{"formula": "CoPdNi₂", "sg": "I4̄m2", "case": "(1 0 0) facet, 8.9 Å thick", "xc": "PET-OMat-S (machine-learned potential)", "E_surf [J m⁻²]": 2.11}
{"formula": "orthorhombic LaTiO₃", "sg": "Pnma", "xc": "r2SCAN+D3(BJ)-ATM", "formation energy from the elements [eV per atom]": -3.56}
{"formula": "full-Heusler FeCo₂In", "xc": "GGA-PBEsol", "calculated bandgap energy [eV]": 0.00}
{"formula": "LaMn₂GeSi", "sg": "I4mm", "xc": "SevenNet-0 (machine-learned potential)", "formation energy from the elements [eV per atom]": -0.53}
{"formula": "Na₂AgAsS₄", "sg": "Pmn2₁", "xc": "revTPSS", "E_onset (α = 10 μm⁻¹) [eV]": 2.281, "spectral reflectance at 589 nm [%]": 22.76, "optical constant n at 589 nm": 2.821, "optical constant n at 193 nm": 2.459, "k at 193 nm": 0.947}
{"formula": "SrPtAl₂Si", "sg": "I4mm", "case": "(1 0 0) facet, 12.6 Å thick", "xc": "SCAN+rVV10", "calculated bandgap energy [eV]": 0.00}
{"formula": "Sn₅STe₄", "sg": "C2/m", "case": "neutral vacancy on the Sn sublattice (site 2 of 3), pure-element reservoirs, 30-atom supercell", "xc": "r2SCAN meta-GGA", "remark": "doubtful: the cells may differ in a second way, such as a distortion that only some of them made, so their differences needn't come from the stated change", "defect formation energy [eV]": 0.32}
{"formula": "AgCu₅", "sg": "P4/mmm", "case": "(1 1 0) facet, 7.5 Å thick", "xc": "DFT-LDA", "remark": "doubtful", "density of states N(E) averaged over approximately E_F ± 0.2 eV [states/eV per atom]": 0.341}
{"formula": "CsCu₂Cl₂I", "sg": "P2₁/m", "xc": "HSE06 hybrid DFT", "formation energy from the elements [eV per atom]": -1.10}
{"formula": "SrAg2GaGe", "sg": "I4mm", "case": "neutral Ge interstitial, 25-atom cell", "xc": "r2SCAN+SOC", "density of states N(E) averaged over approximately E_F ± 0.4 eV [states/eV per atom]": 0.318}
{"formula": "BaAgI3", "sg": "C2/m", "case": "(001) surface, 15.2 Å film", "xc": "optB88-vdW", "ionization potential (IP) [eV]": 5.50}
{"formula": "PbSn₅Te₆", "sg": "C2/m", "case": "(0 1 0) facet, 20.1 Å thick", "xc": "r2SCAN meta-GGA", "mean nearest-neighbour distance [Å]": 3.066, "slab thickness between the outermost nuclei [Å]": 18.23, "minimum interatomic distance [Å]": 2.980}
{"formula": "Co₃Ni₂Si₁₀", "sg": "I4/mmm", "xc": "SevenNet-0 (machine-learned potential)", "bulk modulus B [GPa]": 150}
{"formula": "In₂Ga₃PSb₄", "sg": "R3m", "case": "(112̄0) facet, 4.3 Å thick", "xc": "r2SCAN+rVV10+SOC", "remark": "doubtful: it includes the strain energy of another functional's geometry", "E_surf [J m⁻²]": 0.45}
{"formula": "CsAgBiCl₆", "sg": "C2", "case": "(1 0 0) facet, 10.7 Å thick", "xc": "r2SCAN meta-GGA", "remark": "doubtful: the cells may differ in a second way, such as a distortion that only some of them made, so their differences needn't come from the stated change", "work function [eV]": 6.32}
{"formula": "In₂GaAs₃", "sg": "Pm", "case": "C incorporated on the As sublattice (site 3 of 6), substitution level 1/12", "xc": "OFR2", "remark": "doubtful: it includes the strain energy of another functional's geometry", "energy of substitution [eV]": 2.88}
{"formula": "LaScNi2Sn2", "sg": "P-3m1", "case": "(10-10) surface, 3.8 Å film", "xc": "r2SCAN meta-GGA", "calculated bandgap energy [eV]": 0.00}
{"formula": "TiAuAl", "sg": "I4mm", "case": "(1 1 0) facet, 8.3 Å thick", "xc": "r2SCAN meta-GGA", "E_surf [J m⁻²]": 1.54}
{"formula": "In₅AlAs₂Sb₄", "sg": "Pmm2", "case": "neutral In-on-Sb antisite defect (site 4 of 4), 24-site supercell", "xc": "r2SCAN meta-GGA", "density of states N(E) averaged over approximately E_F ± 0.4 eV [states/eV per atom]": 0.386}
{"formula": "LaIrAl₆", "sg": "P4/mmm", "case": "neutral Ir-on-La antisite defect, 32-site supercell", "xc": "r2SCAN meta-GGA", "mean radial shift ⟨Δr⟩ of the defect's first neighbours (negative if inward) [Å]": -0.163, "maximum host-atom displacement [Å]": 0.603}
{"formula": "YNiAu", "sg": "P2₁/c", "case": "(0 0 1) facet, 10.3 Å thick", "xc": "GGA-PBEsol", "E_surf [J m⁻²]": 1.59}
{"formula": "Cu₂GeO₃", "sg": "Cc", "case": "(0 1 0) facet, 10.6 Å thick", "xc": "HSE06 hybrid DFT", "ionization potential (IP) [eV]": 6.60}
{"formula": "YSc₃In₂N₆", "sg": "C2", "case": "neutral vacancy on the Sc sublattice (site 3 of 3), pure-element reservoirs, 36-atom supercell", "xc": "r2SCAN meta-GGA", "defect formation energy [eV]": 9.87}
{"formula": "Pt8In15Fe", "sg": "F-43m", "xc": "r2SCAN meta-GGA", "unit-cell parameter a [Å]": 12.75}